Crystal, Space group, Case, Theory, Result
triclinic Y2FeS5, P1, -, r²SCAN+rVV10, E_form -1.65 eV atom⁻¹
hexagonal MoN2 (molybdenum dinitride), P63/mmc, -, DFT-r2SCAN, rigidity modulus 217 GPa; Young's modulus (Y) 539 GPa
GdZn3O4, P21/m, -, DFT-r2SCAN, E_form -2.10 eV atom⁻¹
Pb3TiO4, R3m, -, r²SCAN+U+rVV10, E_form -1.75 eV atom⁻¹
CrCoIrPdPtZn3, P4mm, -, DFT-r2SCAN, E_form -0.36 eV atom⁻¹
tetragonal MnFeN2, P-4m2, "double counting: fixed, bands: r2scan, kelvin: 600", r²SCAN+DMFT at 600 K with a fixed double counting, "DMFT magnetic-ion character of the band-edge states (lesser of the two edge values, 0 if there is no gap or a broad band defines it) 0.00 %"
orthorhombic FeCoAl3, Cmmm, -, DFT-r2SCAN, E_form -0.35 eV atom⁻¹
FeNi2Ge3, Pnma, -, DFT-PBEsol, K0 158 GPa
rhombohedral ordered Ge0.5Si0.5, R-3m, -, r²SCAN+rVV10, E_form 0.01 eV atom⁻¹
Co2FeSbO6, R3, -, r²SCAN+U, E_hull (compound itself excluded from the hull) 16 meV atom⁻¹
rhombohedral Na3PbS, R-3m, -, r²SCAN+rVV10, cell volume per atom 26.1 Å3/atom
CsAl(PO4)F, P213, -, HSEsol, magnetization M 0.00 μB/atom